Simulation summary

compound & functional & remark & dNN(Cu) at the step foot [Å] & atoms-in-molecules (Bader) charge at the step foot [e] & absolute value of the Hirshfeld magnetic moment at the step's foot [Bohr magnetons] \\
\hline
single niobium adatom at the B-type step edge, with its triangular microfacet, on copper (111) & r²SCAN+rVV10 & the adatom is metastable, as it's lower once it enters or rearranges the surface; functionals disagree on its spin & 2.54 & 0.81 & 2.08 \\